Computed values

Q: What does DFT (PBE) give for the trigonal Cl1 Mg2 P1 (11-20) surface [P3m1, No. 156] (film thickness 9.9 Å)?
A: The calculated minimum direct energy gap is 1.500 eV.

Task: estimate the DFT (LDA) result for neutral interstitial Si in monoclinic cobalt nickel silicide Co₂Ni₃Si₁₀ [C2/m, No. 12] (45-atom host supercell).
Answer: density of electronic states g(E) within roughly 0.4 eV on either side of the Fermi level 0.244 states/eV per atom

Task: estimate the SCAN result for a sheet of Ge1 S1 Se1 (remark: doubtful).
Answer: ionization potential 6.3 eV

Task: estimate the rigid-ion Morse (force field) result for the orthorhombic magnesium tin oxide Mg₂SnO₄ (010) surface [Pbam, No. 55] (film thickness 14.7 Å).
Answer: surface energy σ 1.2 J m-2

Q: What does DFT (LDA) give for tetragonal Br1 Cl1 In1 Tl1 [P4mm, No. 99]?
A: The volume is 27 Å^3/atom.

Task: estimate the DFT (PBE) result for the tetragonal WSi₂ (101) surface [I4/mmm, No. 139] (film thickness 14.8 Å).
Answer: workfunction 5.2 eV
In the lab, WSi2 (I4/mmm) shows a work function of 4.7 eV (300 K).

Q: What does HSE06+D3(BJ) give for a sheet of monoclinic Sb4 Se3 Te3 [Cm, No. 8] (layer count 1)?
A: The calculated minimum direct energy gap is 1.248 eV.

Task: estimate the r2SCAN+D3(BJ) result for a sheet of BiSbS2I2 [Pmn21] (2 layers).
Answer: cleaving energy 0.4 J m-2